Cu2ZnSnS4 (I-42m) by r2SCAN+rVV10 -> computed VBM–CBM gap 0.3 eV
Ca23CrHf4O32 (P2/m) by r2SCAN0 -> computed VBM–CBM gap 4.5 eV
MoZn5 (Cmmm) by r²SCAN -> computed VBM–CBM gap 0.0 eV
Cs2TeSe4 (C2/m) by r2SCAN+rVV10 -> computed VBM–CBM gap 1.2 eV
MnFe6Co5 (Cmmm) by r²SCAN -> computed VBM–CBM gap 0.0 eV
Ba5Nb3O12F (P63/m) by HSE -> computed VBM–CBM gap 6.1 eV
Ag16ScGa7B8S32 (I-4) by r2SCANh -> computed VBM–CBM gap 2.8 eV
orthorhombic Y2TiO5 by HSEsol -> computed VBM–CBM gap 5.3 eV